Relaxed structures from a DFT study of the reaction Cl* + AlMe2* → AlMe2Cl (ligand's removal by a reducing agent's fragment; following AlMe2Cl → AlMe2* + Cl*; the grafted Al is bonded to two Al of the surface) on bare Al(111)

They can include metastable forms and reference structures, such as a clean host or a free molecule. Learned potentials proposed many of the starting structures, and made any amorphous part.

A slab (Al65C2ClH6), relaxed in r2SCAN+rVV10 with the first 32 atoms held:
74
Lattice="11.281 0 0 -5.6405 9.7696 0 0 0 25" pbc="T T F"
Al 0 1.628 6
Al 2.82 1.628 6
Al 5.641 1.628 6
Al 8.461 1.628 6
Al -1.41 4.071 6
Al 1.41 4.071 6
Al 4.23 4.071 6
Al 7.051 4.071 6
Al -2.82 6.513 6
Al 0 6.513 6
Al 2.82 6.513 6
Al 5.641 6.513 6
Al -4.23 8.956 6
Al -1.41 8.956 6
Al 1.41 8.956 6
Al 4.23 8.956 6
Al 1.41 0.814 8.303
Al 4.23 0.814 8.303
Al 7.051 0.814 8.303
Al 9.871 0.814 8.303
Al 0 3.257 8.303
Al 2.82 3.257 8.303
Al 5.64 3.257 8.303
Al 8.461 3.257 8.303
Al -1.41 5.699 8.303
Al 1.41 5.699 8.303
Al 4.23 5.699 8.303
Al 7.051 5.699 8.303
Al -2.82 8.141 8.303
Al 0 8.141 8.303
Al 2.82 8.141 8.303
Al 5.641 8.141 8.303
Al 5.634 0.002 10.573
Al 8.46 0.007 10.575
Al -1.412 2.445 10.569
Al 4.224 2.444 10.599
Al 7.05 2.445 10.575
Al 1.42 2.452 10.593
Al 0.003 4.89 10.576
Al 2.819 4.883 10.597
Al 5.638 4.885 10.573
Al 8.456 4.885 10.576
Al -1.404 7.322 10.571
Al 1.411 7.329 10.579
Al 4.224 7.327 10.568
Al -4.234 7.352 10.6
Al -2.844 9.748 10.611
Al -5.614 9.755 10.587
Al 0 1.63 12.838
Al 2.831 1.588 12.893
Al 5.649 1.624 12.875
Al 8.459 1.634 12.883
Al -1.413 4.07 12.882
Al 1.402 4.104 12.907
Al 4.231 4.092 12.898
Al 7.052 4.066 12.882
Al -2.813 6.495 12.865
Al 0.004 6.515 12.893
Al 2.812 6.516 12.904
Al 5.627 6.511 12.864
Al -1.39 8.929 12.867
Al 1.411 8.957 12.884
Al 4.226 8.954 12.858
Al -4.246 8.933 13.271
Al 2.664 2.983 15.22
Cl -4.18 8.955 15.469
H 5.256 3.188 15.748
H 0.159 2.449 15.791
C 1.007 2.935 16.278
C 4.302 3.327 16.258
H 0.7 3.95 16.55
H 4.278 4.351 16.647
H 4.281 2.654 17.123
H 1.215 2.39 17.205

A slab (Al65C2ClH6), relaxed in r2SCAN+rVV10 with the first 32 atoms held:
74
Lattice="11.281 0 0 -5.6405 9.7696 0 0 0 25" pbc="T T F"
Al 0 1.628 6
Al 2.82 1.628 6
Al 5.641 1.628 6
Al 8.461 1.628 6
Al -1.41 4.071 6
Al 1.41 4.071 6
Al 4.23 4.071 6
Al 7.051 4.071 6
Al -2.82 6.513 6
Al 0 6.513 6
Al 2.82 6.513 6
Al 5.641 6.513 6
Al -4.23 8.956 6
Al -1.41 8.956 6
Al 1.41 8.956 6
Al 4.23 8.956 6
Al 1.41 0.814 8.303
Al 4.23 0.814 8.303
Al 7.051 0.814 8.303
Al 9.871 0.814 8.303
Al 0 3.257 8.303
Al 2.82 3.257 8.303
Al 5.64 3.257 8.303
Al 8.461 3.257 8.303
Al -1.41 5.699 8.303
Al 1.41 5.699 8.303
Al 4.23 5.699 8.303
Al 7.051 5.699 8.303
Al -2.82 8.141 8.303
Al 0 8.141 8.303
Al 2.82 8.141 8.303
Al 5.641 8.141 8.303
Al 5.634 0.002 10.574
Al 8.46 0.007 10.575
Al -1.411 2.444 10.571
Al 4.224 2.443 10.6
Al 7.05 2.444 10.575
Al 1.42 2.45 10.595
Al 0.003 4.89 10.573
Al 2.82 4.883 10.596
Al 5.639 4.884 10.572
Al 8.456 4.885 10.575
Al -1.404 7.323 10.57
Al 1.412 7.328 10.579
Al 4.225 7.328 10.568
Al -4.234 7.353 10.601
Al -2.844 9.749 10.612
Al -5.614 9.757 10.589
Al 0 1.633 12.848
Al 2.831 1.59 12.9
Al 5.649 1.624 12.876
Al 8.458 1.634 12.884
Al -1.414 4.07 12.878
Al 1.403 4.102 12.897
Al 4.232 4.092 12.898
Al 7.051 4.066 12.882
Al -2.813 6.494 12.863
Al 0.003 6.514 12.89
Al 2.812 6.515 12.906
Al 5.626 6.51 12.862
Al -1.389 8.93 12.866
Al 1.411 8.956 12.884
Al 4.225 8.954 12.859
Al -4.247 8.934 13.264
Al 2.679 3.019 15.221
Cl -4.177 8.92 15.463
H 5.274 3.156 15.755
H 0.425 2.08 16.049
H 0.35 3.844 16.046
C 0.999 2.989 16.25
C 4.322 3.307 16.266
H 4.318 4.324 16.672
H 4.284 2.62 17.119
H 1.247 3 17.316

A slab (Al65C2ClH6), relaxed in r2SCAN+rVV10 with the first 32 atoms held:
74
Lattice="11.281 0 0 -5.6405 9.7696 0 0 0 25" pbc="T T F"
Al 0 1.628 6
Al 2.82 1.628 6
Al 5.641 1.628 6
Al 8.461 1.628 6
Al -1.41 4.071 6
Al 1.41 4.071 6
Al 4.23 4.071 6
Al 7.051 4.071 6
Al -2.82 6.513 6
Al 0 6.513 6
Al 2.82 6.513 6
Al 5.641 6.513 6
Al -4.23 8.956 6
Al -1.41 8.956 6
Al 1.41 8.956 6
Al 4.23 8.956 6
Al 1.41 0.814 8.303
Al 4.23 0.814 8.303
Al 7.051 0.814 8.303
Al 9.871 0.814 8.303
Al 0 3.257 8.303
Al 2.82 3.257 8.303
Al 5.64 3.257 8.303
Al 8.461 3.257 8.303
Al -1.41 5.699 8.303
Al 1.41 5.699 8.303
Al 4.23 5.699 8.303
Al 7.051 5.699 8.303
Al -2.82 8.141 8.303
Al 0 8.141 8.303
Al 2.82 8.141 8.303
Al 5.641 8.141 8.303
Al 0 0.004 10.588
Al 5.639 0.007 10.597
Al 8.461 0.02 10.586
Al -1.411 2.453 10.593
Al 1.408 2.458 10.567
Al 4.233 2.458 10.569
Al 7.051 2.456 10.596
Al -2.821 4.894 10.572
Al 0.013 4.88 10.581
Al 5.625 4.879 10.583
Al -4.228 7.331 10.6
Al -1.415 7.337 10.606
Al 1.408 7.341 10.558
Al 4.229 7.339 10.559
Al -2.817 9.742 10.598
Al 2.819 4.857 10.65
Al 2.823 1.571 12.782
Al 2.818 6.589 12.821
Al 0.009 1.65 12.895
Al 5.641 1.658 12.9
Al 8.467 1.658 12.91
Al -1.393 4.079 12.898
Al 7.036 4.083 12.908
Al -2.827 6.495 12.879
Al 0.02 6.516 12.883
Al 5.619 6.512 12.886
Al -4.274 8.937 12.925
Al 1.427 8.992 12.894
Al 4.226 8.987 12.895
Al 1.411 4.078 13.015
Al 4.229 4.078 13.022
Al -1.355 8.951 12.963
Cl 2.837 4.073 15.053
Al -2.813 8.4 15.225
H -2.123 5.875 15.716
H 2.488 1.149 15.893
C -2.712 6.669 16.177
H 7.561 6.274 16.341
C 2.54 0.183 16.396
H 1.604 0.042 16.948
H 3.345 0.232 17.137
H -2.278 6.873 17.163

A slab (Al65C2ClH6), relaxed in r2SCAN+rVV10 with the first 32 atoms held:
74
Lattice="11.281 0 0 -5.6405 9.7696 0 0 0 25" pbc="T T F"
Al 0 1.628 6
Al 2.82 1.628 6
Al 5.64 1.628 6
Al 8.461 1.628 6
Al -1.41 4.071 6
Al 1.41 4.071 6
Al 4.23 4.071 6
Al 7.051 4.071 6
Al -2.82 6.513 6
Al 0 6.513 6
Al 2.82 6.513 6
Al 5.64 6.513 6
Al -4.23 8.956 6
Al -1.41 8.956 6
Al 1.41 8.956 6
Al 4.23 8.956 6
Al 1.41 0.814 8.303
Al 4.23 0.814 8.303
Al 7.051 0.814 8.303
Al 9.871 0.814 8.303
Al 0 3.257 8.303
Al 2.82 3.257 8.303
Al 5.64 3.257 8.303
Al 8.461 3.257 8.303
Al -1.41 5.699 8.303
Al 1.41 5.699 8.303
Al 4.23 5.699 8.303
Al 7.051 5.699 8.303
Al -2.82 8.141 8.303
Al 0 8.141 8.303
Al 2.82 8.141 8.303
Al 5.64 8.141 8.303
Al 5.638 0.002 10.567
Al 8.46 0.005 10.574
Al 1.417 2.446 10.575
Al 4.231 2.449 10.607
Al 7.05 2.448 10.574
Al 9.866 2.44 10.575
Al 0.006 4.883 10.566
Al 2.83 4.878 10.597
Al 5.643 4.885 10.592
Al 8.459 4.885 10.579
Al -1.405 7.321 10.57
Al 1.413 7.327 10.579
Al 4.23 7.323 10.569
Al -4.231 7.352 10.6
Al -2.847 9.745 10.6
Al -5.612 9.754 10.595
Al -0.004 1.636 12.854
Al 2.814 1.595 12.858
Al 5.655 1.627 12.866
Al 8.456 1.636 12.889
Al -1.412 4.071 12.883
Al 1.403 4.079 12.875
Al 7.06 4.073 12.896
Al -2.806 6.509 12.866
Al 0.007 6.513 12.882
Al 2.815 6.511 12.894
Al 5.638 6.522 12.868
Al -1.389 8.94 12.858
Al 1.415 8.956 12.884
Al 4.226 8.951 12.857
Al 4.249 4.095 12.96
Al -4.235 8.94 13.278
Al 3.03 2.959 15.217
Cl -4.192 9.036 15.476
H 0.806 4.396 15.64
H 5.057 1.442 15.877
C 1.494 3.738 16.174
C 4.422 2.183 16.366
H 0.905 2.906 16.579
H 5.072 2.974 16.755
H 1.892 4.302 17.024
H 3.94 1.701 17.222

A slab (Al65C2ClH6), relaxed in r2SCAN+rVV10 with the first 32 atoms held:
74
Lattice="11.281 0 0 -5.6405 9.7696 0 0 0 25" pbc="T T F"
Al 0 1.628 6
Al 2.82 1.628 6
Al 5.64 1.628 6
Al 8.461 1.628 6
Al -1.41 4.071 6
Al 1.41 4.071 6
Al 4.23 4.071 6
Al 7.051 4.071 6
Al -2.82 6.513 6
Al 0 6.513 6
Al 2.82 6.513 6
Al 5.64 6.513 6
Al -4.23 8.956 6
Al -1.41 8.956 6
Al 1.41 8.956 6
Al 4.23 8.956 6
Al 1.41 0.814 8.303
Al 4.23 0.814 8.303
Al 7.051 0.814 8.303
Al 9.871 0.814 8.303
Al 0 3.257 8.303
Al 2.82 3.257 8.303
Al 5.64 3.257 8.303
Al 8.461 3.257 8.303
Al -1.41 5.699 8.303
Al 1.41 5.699 8.303
Al 4.23 5.699 8.303
Al 7.051 5.699 8.303
Al -2.82 8.141 8.303
Al 0 8.141 8.303
Al 2.82 8.141 8.303
Al 5.64 8.141 8.303
Al 5.638 0.002 10.567
Al 8.459 0.004 10.574
Al 1.416 2.447 10.576
Al 7.05 2.448 10.572
Al 9.867 2.44 10.576
Al 4.23 2.452 10.609
Al -2.821 4.884 10.579
Al 0.006 4.883 10.566
Al 2.83 4.879 10.6
Al 5.642 4.885 10.592
Al -1.405 7.321 10.568
Al 1.412 7.327 10.579
Al 4.229 7.323 10.567
Al -4.231 7.354 10.6
Al -2.848 9.746 10.601
Al -5.612 9.754 10.598
Al -0.004 1.638 12.859
Al 2.812 1.597 12.859
Al 5.654 1.627 12.863
Al 8.457 1.633 12.886
Al -1.409 4.068 12.881
Al 1.402 4.079 12.877
Al 7.063 4.069 12.896
Al -2.804 6.505 12.866
Al 0.009 6.511 12.88
Al 2.817 6.514 12.894
Al 5.641 6.525 12.867
Al -1.392 8.937 12.859
Al 1.41 8.956 12.883
Al 4.222 8.952 12.859
Al 4.253 4.102 12.964
Al -4.234 8.94 13.265
Al 3.045 2.994 15.211
Cl -4.228 9.024 15.462
H 0.849 4.476 15.639
H 5.241 1.705 15.859
C 1.515 3.792 16.167
C 4.369 2.118 16.369
H 0.902 2.969 16.553
H 3.87 1.297 16.895
H 1.92 4.331 17.031
H 4.725 2.827 17.123
